Crystal, Symmetry, Functional, Result
C8H10N2O4, P-1, r2SCAN+rVV10, number of 2p electrons per nitrogen atom in filled states 3.8; mean energy of the filled nitrogen 2p states measured from the valence band edge -4.55 eV
Ca2NpIr3, R-3m, r2SCAN, number of 6d electrons per neptunium atom in filled states 3.4; centre of gravity of the occupied Np 6d states with respect to the Fermi energy -3.03 eV; number of 5f electrons per neptunium atom in filled states 4.2; centre of gravity of the occupied Np 5f states with respect to the Fermi energy -1.41 eV; number of 5d electrons per iridium atom in filled states 8.0; centre of gravity of the occupied Ir 5d states with respect to the Fermi energy -2.67 eV
TiPdGe, P63mc, r2SCAN, number of 4p electrons per germanium atom in filled states 3.2; centre of gravity of the occupied Ge 4p states with respect to the Fermi energy -3.50 eV
Cu2ScGaO4, P-3m1, r2SCAN, number of 3d electrons per copper atom in filled states 9.6; mean energy of the filled copper 3d states measured from the valence band edge -1.39 eV; number of 3d electrons per scandium atom in filled states 1.2; mean energy of the filled scandium 3d states measured from the valence band edge -4.61 eV; number of 4s electrons per gallium atom in filled states 0.6; mean energy of the filled gallium 4s states measured from the valence band edge -7.48 eV
Cs4Ac3BiS8, R-3m, r2SCAN+rVV10, number of 5p electrons per cesium atom in filled states 5.9; mean energy of the filled cesium 5p states measured from the valence band edge -7.65 eV; number of 6s electrons per bismuth atom in filled states 2.0; mean energy of the filled bismuth 6s states measured from the valence band edge -9.27 eV; number of 6p electrons per bismuth atom in filled states 2.1; number of 6d electrons per actinium atom in filled states 1.7
TlAsF4, C2, r2SCAN, number of 6s electrons per thallium atom in filled states 1.9; mean energy of the filled thallium 6s states measured from the valence band edge -1.85 eV; number of 6p electrons per thallium atom in filled states 0.4; mean energy of the filled thallium 6p states measured from the valence band edge -2.78 eV; number of 4s electrons per arsenic atom in filled states 1.5; mean energy of the filled arsenic 4s states measured from the valence band edge -6.59 eV
PaOI2, R3m, r2SCAN+rVV10, number of 6d electrons per protactinium atom in filled states 1.8; mean energy of the filled protactinium 6d states measured from the valence band edge -4.90 eV; number of 5f electrons per protactinium atom in filled states 1.7; mean energy of the filled protactinium 5f states measured from the valence band edge -2.25 eV; number of 2p electrons per oxygen atom in filled states 4.5; mean energy of the filled oxygen 2p states measured from the valence band edge -5.69 eV
RbFeTeO6, P312, r2SCAN+U, number of 4p electrons per rubidium atom in filled states 6.0; mean energy of the filled rubidium 4p states measured from the valence band edge -7.51 eV; number of 3d electrons per iron atom in filled states 5.6; mean energy of the filled iron 3d states measured from the valence band edge -4.87 eV; number of 5s electrons per tellurium atom in filled states 0.7; mean energy of the filled tellurium 5s states measured from the valence band edge -8.69 eV
IrPd3Ga4, R3, r2SCAN, number of 4p electrons per gallium atom in filled states 2.1; centre of gravity of the occupied Ga 4p states with respect to the Fermi energy -4.14 eV
YPt4CuGa2, R-3m, r2SCAN, number of 4d electrons per yttrium atom in filled states 1.9; centre of gravity of the occupied Y 4d states with respect to the Fermi energy -2.41 eV; number of 5d electrons per platinum atom in filled states 9.1; centre of gravity of the occupied Pt 5d states with respect to the Fermi energy -3.41 eV; number of 3d electrons per copper atom in filled states 9.7; centre of gravity of the occupied Cu 3d states with respect to the Fermi energy -2.67 eV
La2Pd3AuAl4, P-4m2, r2SCAN, number of 5d electrons per gold atom in filled states 9.5; centre of gravity of the occupied Au 5d states with respect to the Fermi energy -5.44 eV; number of 3p electrons per aluminum atom in filled states 2.1; centre of gravity of the occupied Al 3p states with respect to the Fermi energy -2.66 eV
KLiPtCl6, P312, r2SCAN+rVV10, number of 3p electrons per potassium atom in filled states 6.0; mean energy of the filled potassium 3p states measured from the valence band edge -11.60 eV; number of 5d electrons per platinum atom in filled states 8.0; mean energy of the filled platinum 5d states measured from the valence band edge -3.34 eV; number of 3p electrons per chlorine atom in filled states 5.4; mean energy of the filled chlorine 3p states measured from the valence band edge -1.74 eV
Ca3Ga8, Immm, r2SCAN, number of 4s electrons per gallium atom in filled states 1.1; centre of gravity of the occupied Ga 4s states with respect to the Fermi energy -6.78 eV; number of 4p electrons per gallium atom in filled states 2.5; centre of gravity of the occupied Ga 4p states with respect to the Fermi energy -3.03 eV
AcMg4In2, R-3m, r2SCAN, number of 5p electrons per indium atom in filled states 3.3; centre of gravity of the occupied In 5p states with respect to the Fermi energy -2.07 eV
Rb4Pa3USe8, R-3m, r2SCAN+rVV10, number of 5f electrons per uranium atom in filled states 3.1; centre of gravity of the occupied U 5f states with respect to the Fermi energy -0.87 eV; number of 4p electrons per selenium atom in filled states 4.6; centre of gravity of the occupied Se 4p states with respect to the Fermi energy -3.79 eV
C17H11Cl2CuHgN5, P-1, r2SCAN+rVV10, number of 2p electrons per nitrogen atom in filled states 3.5; mean energy of the filled nitrogen 2p states measured from the valence band edge -4.05 eV; number of 1s electrons per hydrogen atom in filled states 0.7; mean energy of the filled hydrogen 1s states measured from the valence band edge -6.04 eV; number of 3p electrons per chlorine atom in filled states 5.7; mean energy of the filled chlorine 3p states measured from the valence band edge -1.50 eV
Ca2InMoO6, P21/c, r2SCAN+U, number of 5s electrons per indium atom in filled states 0.5; mean energy of the filled indium 5s states measured from the valence band edge -6.62 eV; number of 5p electrons per indium atom in filled states 0.7; mean energy of the filled indium 5p states measured from the valence band edge -4.80 eV; number of 4d electrons per molybdenum atom in filled states 3.5; mean energy of the filled molybdenum 4d states measured from the valence band edge -4.81 eV
Ag14AuGa, Amm2, r2SCAN, number of 4d electrons per silver atom in filled states 9.9; centre of gravity of the occupied Ag 4d states with respect to the Fermi energy -4.82 eV; number of 5d electrons per gold atom in filled states 9.8; centre of gravity of the occupied Au 5d states with respect to the Fermi energy -4.63 eV; number of 4s electrons per gallium atom in filled states 1.5; centre of gravity of the occupied Ga 4s states with respect to the Fermi energy -6.38 eV
AmTa2O7, C2/m, r2SCAN, number of 2p electrons per oxygen atom in filled states 4.8; mean energy of the filled oxygen 2p states measured from the valence band edge -3.08 eV
strontium aluminum tantalate, P4/mmm, r2SCAN, number of 3p electrons per aluminum atom in filled states 0.7; mean energy of the filled aluminum 3p states measured from the valence band edge -3.94 eV; number of 5d electrons per tantalum atom in filled states 2.4; mean energy of the filled tantalum 5d states measured from the valence band edge -5.10 eV; number of 2p electrons per oxygen atom in filled states 5.1; mean energy of the filled oxygen 2p states measured from the valence band edge -2.96 eV
Ni5RhGe2, Pbam, r2SCAN, number of 4p electrons per germanium atom in filled states 2.9; centre of gravity of the occupied Ge 4p states with respect to the Fermi energy -4.95 eV
Fe3Ga2Si3, P-1, r2SCAN, number of 3d electrons per iron atom in filled states 7.2; mean energy of the filled iron 3d states measured from the valence band edge -2.03 eV; number of 4s electrons per gallium atom in filled states 1.1; mean energy of the filled gallium 4s states measured from the valence band edge -7.18 eV; number of 4p electrons per gallium atom in filled states 2.2; mean energy of the filled gallium 4p states measured from the valence band edge -5.04 eV
MgSn2Te4, C2/m, r2SCAN+rVV10, number of 5s electrons per tin atom in filled states 1.8; mean energy of the filled tin 5s states measured from the valence band edge -6.26 eV; number of 5p electrons per tin atom in filled states 2.0; number of 5s electrons per tellurium atom in filled states 1.8; mean energy of the filled tellurium 5s states measured from the valence band edge -11.27 eV; number of 5p electrons per tellurium atom in filled states 4.5
Hf2MoRu, P4/mmm, r2SCAN, number of 5d electrons per hafnium atom in filled states 2.9; centre of gravity of the occupied Hf 5d states with respect to the Fermi energy -2.10 eV; number of 4d electrons per molybdenum atom in filled states 5.4; centre of gravity of the occupied Mo 4d states with respect to the Fermi energy -1.55 eV; number of 4d electrons per ruthenium atom in filled states 7.4; centre of gravity of the occupied Ru 4d states with respect to the Fermi energy -2.38 eV